Q: What does WC give for CaAg6Ga2 in P4/mmm?
A: The formation energy from the elements is -0.2 eV/atom.

Task: estimate the rVV10 result for NbVSe4 in Pm.
Answer: formation energy from the elements -0.7 eV/atom

Task: estimate the r2SCAN+SOC result for ordered Ba3Mg0.5Hg0.5 in I4/mmm.
Answer: formation energy from the elements -0.2 eV/atom

Task: estimate the MS1 result for L10 CoNi (started as Cmmm).
Answer: formation energy from the elements -0.1 eV/atom

Task: estimate the DFT-PBEsol result for Co3Ag2Cu2 in I4mm.
Answer: formation energy from the elements 0.2 eV/atom

Task: estimate the AM05 result for Fe3Pd8 in C2/m (remark: doubtful: it includes the strain energy of another functional's geometry).
Answer: formation energy from the elements -0.1 eV/atom

Task: estimate the DFT (LDA) result for Pd2AuCuSn4 in P-31m (remark: doubtful: it includes the strain energy of another functional's geometry).
Answer: formation energy from the elements -0.3 eV/atom

Task: estimate the PET-OMat-S (machine-learned potential) result for Ca2LaPt2PdGa3 in Amm2.
Answer: formation energy from the elements -0.9 eV/atom

Q: What does GAM give for ordered Ta0.2Nb0.8Mo in P4/mmm?
A: The formation energy from the elements is -0.1 eV/atom.

Q: What does SOGGA11 give for Zr2N2Te in Immm?
A: The formation energy from the elements is -1.4 eV/atom.

Task: estimate the DFT-HSE06 result for Ti3NiTe6 in R-3.
Answer: formation energy from the elements -0.7 eV/atom

Q: What does r2SCAN+rVV10 give for Sn2WMoSe8 in P3m1?
A: The formation energy from the elements is -0.3 eV/atom.

Q: What does WC give for W5Ag3 in C2/m?
A: The formation energy from the elements is 0.6 eV/atom.

Task: estimate the r2SCAN+rVV10 result for W2CrTe4Se2 in P3m1.
Answer: formation energy from the elements -0.2 eV/atom

Task: estimate the DFT-HSE06 result for Hf5Ru4Co in P4/mmm.
Answer: formation energy from the elements -0.8 eV/atom

Q: What does WC give for GaBPAs in Pmm2?
A: The formation energy from the elements is -0.1 eV/atom.

Task: estimate the DFT-HSE06 result for MoCr3Al2C2 in P3m1.
Answer: formation energy from the elements 0.2 eV/atom

Q: What does DFT-HSE06 give for AgSnBi in Cm (remark: doubtful: it includes the strain energy of another functional's geometry)?
A: The formation energy from the elements is 0.1 eV/atom.

Q: What does SCAN give for SnCd2ZnSe4 in P1 (remark: doubtful: it includes the strain energy of another functional's geometry)?
A: The formation energy from the elements is -0.5 eV/atom.

Q: What does DFT-PBEsol give for calcio-olivine (Ca2SiO4)?
A: The formation energy from the elements is -3.2 eV/atom.
Experimentally, Ca2SiO4 (Pnma) has a formation enthalpy of -554 kcal/mol, or -3.432 eV/atom (Ca-olivine).

Task: estimate the DFT-HSE06 result for Pt2TaS6 in C2/m (remark: doubtful: it includes the strain energy of another functional's geometry).
Answer: formation energy from the elements -0.6 eV/atom

Task: estimate the r2SCAN+D4 result for La4In5Te13 in Pbam.
Answer: formation energy from the elements -1.1 eV/atom

Task: estimate the vdW-DF-cx result for CaB2O4 in Cccm (remark: doubtful: it includes the strain energy of another functional's geometry).
Answer: formation energy from the elements -2.8 eV/atom
Experiment gives CaB2O4 (Pbcn) a formation enthalpy of -2031 kJ/mol (298 K).

Q: What does DFT-r2SCAN give for Ga2Al2AsSb3 in Fmm2?
A: The formation energy from the elements is -0.3 eV/atom.